DFT results

| formula | symmetry | case | theory | total magnetic moment per atom [μB/atom] |
|---|---|---|---|---|
| V2SnO6 | P-31m | - | LDA | 0.17 |
| YMnPdSi2 | I-4m2 | (100) surface, 8.0 Å film | HSE06 | 0.85 |